Computed values

O-deficient site (V_O) with 2 H added, close to the a-Al2O3/a-InGaZn4O7 interface, z = 6.4 Å into amorphous InGaZn4O7, with z = 0 at interface 1 by r2SCAN (remark: one site in one model; the passivant doesn't stay bonded at the defect; a nearby site is lower; a lower state of another sort isn't counted; includes a wider rearrangement of the stack; not checked against measurements) -> binding energy (positive if bound) relative to 2 separate atoms of interstitial H 6.9 Å into the amorphous InGaZn4O7, Fermi level at the CBM of amorphous InGaZn4O7 -0.25 eV